Calculated properties

Compound & Symmetry & Case & Functional & Remark & Result \\
\hline
3C-GaP & - & V_P-V_Ga associate, charge -2, atom: P with 3 Ga at 2.31 to 2.32 Å, 2.1 Å from the defect & PBEsol ΔSCF on r2SCAN geometries & such values missed their lab check, which had only other elements; one k-point can split like atoms by about 0.3 eV & change in phosphorus 2p binding energy from its perfect-crystal value -1.33 eV \\
zinc-blende InP & F-43m & P on In's site next to P on In's site, charge +2, atom: P with 4 P at 2.23 to 2.26 Å, part of the defect & r2SCAN ΔSCF & such values missed their lab check, which had only other elements; one k-point can split like atoms by about 0.3 eV & change in phosphorus 2p binding energy from its perfect-crystal value 3.08 eV; initial-state term of ΔE_B(P 2p) (defective minus perfect crystal) 2.97 eV; final-state relaxation contribution to the P 2p BE shift from the perfect-lattice value 0.11 eV \\